At the HSE06 hybrid DFT level, the (11$\bar{2}$0) facet of NiAs-type IrSb (6.0 Å film) shows a computed E$_g$ of 0.00 eV.

At the sX-LDA level, LiLaAg$_2$P$_2$ (lithium lanthanum silver phosphide) (space group P$\bar{3}$m1, no. 164) (remark: doubtful: the gap is so narrow that the bands may be crossed or inverted) shows a computed E$_g$ of 0.13 eV.

According to HSEsol, the Nb-W-Mo compound Nb$_3$W$_4$Mo (space group P4mm, no. 99) has a computed E$_g$ of 0.00 eV.

At the r2SCAN meta-GGA level, the (10$\bar{1}$1) facet of Ba$_2$SH$_2$ (space group P$\bar{3}$m1, no. 164) (10.2 Å film) shows a computed E$_g$ of 2.67 eV.

In experiments on bulk SrNi2P2 (phase not stated), the band gap is 0 eV (a metal, no gap). According to HISS, the (100) facet of SrNi$_2$P$_2$ (strontium nickel phosphide) (space group I4/mmm, no. 139) (3.9 Å film) has a computed E$_g$ of 0.66 eV.

At the SCAN+rVV10 level, tetragonal molybdenum dioxide shows a computed E$_g$ of 0.00 eV.

At the HSE06 hybrid DFT level, the Nb-Fe compound Nb$_2$Fe (space group I4/mmm, no. 139) shows a computed E$_g$ of 0.00 eV.

According to DFT-LDA, PtSeTe (space group P2$_1$/m, no. 11) has a computed E$_g$ of 0.00 eV.